[rev-vdW-DF2//r2SCAN+rVV10] slab of Si(110) whose top-layer atoms are each capped with one H, etch step (*Si)(*SiH)Si(OH)2 + H2O(g) + NH3(g) → (*SiH)Si(OH)3 + *SiH + NH3(g) (H2O breaking the Si-Si back bond, with NH3 as the proton's relay; once the site has reacted with 1 H2O), A_cell = 1.25 nm² (remark: r2SCAN+rVV10 missed its lab check on barriers; the saddle covers only part of the step): E(TS) − E(adsorbed reactants) = 0.54 eV, transition-state energy relative to the separated reactants = -0.47 eV, reverse activation energy relative to the adsorbed products = 1.09 eV
[HSE06-D3(BJ)//r2SCAN+rVV10] hydroxylated α-Al2O3(0001), with 15.3 bridging OH per nm², reaction O-SiH3* + H2O → O-SiH2(OH)* + H2 (co-reactant's ligand exchange; following O-H* + SiH3(NiPr2) → O-SiH3* + HNiPr2; the grafted Si is bonded to one O of the surface), A_cell = 1.37 nm² (remark: r2SCAN+rVV10 missed its lab check on barriers): E(TS) − E(adsorbed reactants) = 1.70 eV, transition-state energy relative to the separated reactants = 1.06 eV, reverse activation energy relative to the adsorbed products = 2.24 eV